Calculated properties

crystal, space group, case, theory, remark, result, measured
Zn₂BeO₃ (zinc beryllium oxide), No. 36, (310) slab, r2SCAN+rVV10, -, surface energy 1.43 J m⁻², -
Sm₃NiSi₂ (samarium nickel silicide), No. 62, (102) slab, r2SCAN, -, surface energy 1.17 J m⁻², -
Ca8N5, F-43m, (311) surface, r2SCAN, -, surface energy 0.75 J m⁻², -
Ru₃IrO₈ (ruthenium iridium oxide), No. 71, -, r2SCAN, -, bandwidth of hyperbolic dispersion 0.00 eV; CIELAB chroma C*ab 27; lightness L* 61; CIELAB a* 22; color coordinate b* 16; smallest principal value of ħω_p 2.43 eV, -
Nd₂O₂(O₂), No. 12, -, a thermal average over PBEsol's bands (fitted to HSE06's), -, conduction-band conductivity mass m*σ based on HSE06 band energies 0.835 m_e, -
Cs₂Mg₂Te₃ (cesium magnesium telluride), No. 12, -, r2SCAN+rVV10, -, mean atomic volume 40.0 Å3/atom, -
Pd₂Te (palladium telluride), No. 62, (010) slab, r2SCAN+rVV10, -, electron work function 4.69 eV, -
NaAgGa₂O₄ (sodium silver gallium oxide), No. 164, -, r2SCAN, -, E_form -1.74 eV per atom, -
thorium nitride fluoride (ThNF), No. 166, -, r2SCAN, -, "κL along a at room temperature (BTE, r2SCAN) 10.35 W/(m K); b-axis κl at room temperature obtained by solving the BTE with the r²SCAN functional 10.35 W/(m K); κph ∥ c (300 K, BTE, r2SCAN) 4.70 W/(m K); Λ at κ_cum/κL = 0.5 (r2SCAN phonon BTE, 300 K) 37.3 nm; average lattice thermal conductivity κL at room temperature without isotope scattering (Boltzmann transport equation, r2SCAN) 8.47 W/(m K); Γ_4ph/Γ_total of heat-carrying phonons at room temperature (r2SCAN, BTE) 4.1 %", -
MnNi₂In₄ intermetallic, No. 123, -, r2SCAN, -, mass density 8.43 g cm⁻³; energy relative to the most stable decomposition products 43 meV per atom; energy of cohesion 3.30 eV per atom; DOS at the Fermi level 0.38 per eV per atom, -
Rb2Te3, Pnma, "temperature: 600, bands: hse06, doping: 19", r2SCAN's bands fitted to HSE06's (with spin-orbit coupling), -, "bandgap of the input band structure (HSE06 with spin-orbit coupling, negative if the bands overlap) 1.37 eV", -
Sc₉Al₃N₂ (scandium aluminum nitride), No. 164, -, r2SCAN, -, mean atomic volume 18.5 Å3/atom, -
NaIr₂Ga₂ intermetallic, No. 129, -, r2SCAN, -, mass density 10.24 g cm⁻³; energy relative to the most stable decomposition products 142 meV per atom; energy of cohesion 4.45 eV per atom; DOS at the Fermi level 0.37 per eV per atom, -
Al₄SbAs₃, No. 215, -, r2SCAN+rVV10, -, "κL along a at room temperature (BTE, r2SCAN) 52.79 W/(m K); b-axis κl at room temperature obtained by solving the BTE with the r²SCAN functional 52.79 W/(m K); κph ∥ c (300 K, BTE, r2SCAN) 52.79 W/(m K); Λ at κ_cum/κL = 0.5 (r2SCAN phonon BTE, 300 K) 375.9 nm; average lattice thermal conductivity κL at room temperature without isotope scattering (Boltzmann transport equation, r2SCAN) 53.67 W/(m K); Γ_4ph/Γ_total of heat-carrying phonons at room temperature (r2SCAN, BTE) 16.4 %", -
KSr₂TaO₅ (potassium strontium tantalum oxide), No. 140, -, r2SCAN, -, mass density 5.29 g cm⁻³; energy relative to the most stable decomposition products 153 meV per atom; energy of cohesion 5.80 eV per atom, -
K₂Cu₃Ge₅O₁₄, No. 2, -, "r2SCAN+U, with HSE06's ε∞", -, highest Γ-point phonon frequency including LO–TO splitting 930 cm^-1, -
(202̄1) hexagonal lithium iodide surface, -, -, r2SCAN+rVV10, -, surface energy 0.27 J m⁻², -
FePt₅Ga₂ intermetallic, No. 65, -, r2SCAN, the magnetic order is undecided, largest atom-resolved magnetic moment 3.36 Bohr magnetons; magnetisation μ0M 0.00 T; absolute spin polarisation at the Fermi level 0.00 %; energy of the lowest non-ferromagnetic order relative to the ferromagnetic state -7 meV per magnetic atom, -
BiCuO2, P21/m, -, HSE06, -, "HSE06 conduction-band complexity factor 1; me* (HSE06, lightest direction) 0.36 m_e; maximum eigenvalue of the electron effective mass tensor at the HSE06 level 0.71 m_e; minimum vertical separation between the two lowest conduction bands near the CBM (HSE06) 1.44 eV; assured electron Fermi-surface complexity factor Nv*K* at the HSE06 level 1; assured HSE06 electron DOS effective mass 0.50 m_e", -
monoclinic arsenic(III) selenide, -, -, Boltzmann equation in r2SCAN+rVV10, -, "wave-like tunneling fraction of the lattice thermal conductivity at room temperature from the Boltzmann transport equation with r2SCAN 4.42 %; r2SCAN+rVV10 anisotropy ratio (max/min) of the lattice thermal conductivity at room temperature 4.79; r2SCAN BTE phonon thermal conductivity κph in the direction of poorest heat conduction at room temperature 0.69 W/(m K); mean relative phonon linewidth at room temperature (dispersion-corrected r2SCAN) 1.2 %; κl,avg (300 K, phonon BTE, r2SCAN) 1.90 W/(m K)", "As2Se3 (phase not stated): thermal conductivity 1.4 W/(m K) (polycrystal, 300 K, approximate value)"
Dy₂NiTcO₆ (dysprosium nickel technetium oxide), No. 14, -, r2SCAN+U, 4f levels left out, calculated band gap 1.52 eV, -
chalcopyrite CuGaTe2, I-42d, -, harmonic phonons in HSE06 (as a correction to r2SCAN's), -, ⟨ωph⟩ (HSE06) 130 cm^-1; E_ZPE from HSE06 phonons 24.2 meV per atom; wavenumber of the softest cell-doubling phonon with the HSE06 hybrid functional (negative when imaginary) 44 cm^-1; maximum phonon frequency (HSE06) 221 cm^-1; rms vibrational amplitude of tellurium along a single axis at 0 K with the HSE06 hybrid functional 0.0386 Å; average Te force constant calculated with the HSE06 hybrid functional 128 N/m, -
orthorhombic CaVO3, Pnma, -, r2SCAN+U, -, magnetization M 0.00 μB/atom, -
Cu5Si2, Cmcm, -, r2SCAN+rVV10, -, mean atomic volume 12.3 Å3/atom, -
Rb₂Ce₂S₅ (rubidium cerium sulfide), No. 64, -, HSE06, -, "calculated smallest direct band-gap energy Eg,dir 1.46 eV", -
CaCu4Al8, I4/mmm, -, r2SCAN, -, "ρph(300 K) along the best-conducting direction (r2SCAN, SOC-corrected where applicable) 9.91 micro-ohm cm", -
HfZrO (hafnium zirconium oxide), No. 14, -, linear response in r2SCAN, -, electron-phonon coupling constant λ (r2SCAN) 0.25, -
La₂In₃Sn₃ intermetallic, No. 47, (111) slab, r2SCAN, -, electron work function 3.61 eV, -
SrSn₂O₃ (strontium tin oxide), No. 62, -, r2SCAN+rVV10, -, shear modulus μ 13 GPa; elastic modulus 33 GPa, -
InGeO₃, No. 162, -, Boltzmann equation in r2SCAN, -, "κph anisotropy ratio (max/min, 300 K, r2SCAN-BTE) 1.85; r2SCAN BTE phonon thermal conductivity κph in the direction of poorest heat conduction at room temperature 12.70 W/(m K); mean relative phonon linewidth at room temperature (r2SCAN) 1.1 %; κl,avg (300 K, phonon BTE, r2SCAN) 19.90 W/(m K)", -
MgInGaO₄ (magnesium indium gallium oxide), No. 91, -, r2SCAN, -, E_form -2.25 eV per atom, -
Pb₆Se₅ (lead selenide), No. 12, -, r2SCAN+rVV10, -, mean atomic volume 29.9 Å3/atom, -